Task: estimate the hybrid DFT (HSE06) result for the (110) face of tetragonal Nb₈Rh [I4/mmm, tetragonal] (13.7 Å thick film).
Answer: workfunction 4.64 eV

Q: What does DFT (r2SCAN) give for the (112̄0) face of rhombohedral In₂CoNiSb₂ [R3m, rhombohedral] (4.3 Å thick film)?
A: The workfunction is 4.39 eV.

Q: What does DFT (PBEsol) give for the (112̄0) face of rhombohedral BaAgF₆ [R3̄m, rhombohedral] (7.5 Å thick film)?
A: The workfunction is 7.64 eV.

Task: estimate the hybrid DFT (HSE06) result for the (110) face of monoclinic Co₂Ni₃Al₂ [C2/m, monoclinic] (9.8 Å thick film) (remark: doubtful: the run may have ended in a false, metastable or unconverged electronic or spin state).
Answer: workfunction 4.03 eV